Computed values

Crystal  Symmetry  System  Functional  Remark  ΔEf [eV atom⁻¹]
Bi2CuCsS4  Cmcm  -  GAM  doubtful: it includes the strain energy of another functional's geometry  -0.41
V2Se3  C2/m  two-dimensional structure, 1 ML  rVV10  -  -0.55